Calculated properties

amorphous SiO$_2$ with a surface F coverage of 4.1 nm⁻², etch step (*O)SiF3 + FNO(g) → *ONO + SiF4(g) (FNO breaking the last Si-O back bond; once the site has reacted with 2 HF), at the Si that starts bonded to F at 1.56, F at 1.57, F at 1.57 and O at 1.60 Å, whose 1.60 Å bond breaks, 1.45 nm² cell
functional: HSE06-D3(BJ)//r2SCAN+rVV10 with a CCSD(T) cluster correction
remark: r2SCAN+rVV10 missed its lab check on barriers; a better way to the gas may need less; a lower path may exist; one patch of a glass that a learned potential made; one site of one small amorphous model; the surface is metastable, as it has a lower form
overall energy barrier (largest increase from any state to a subsequent one, including desorption): 0.62 eV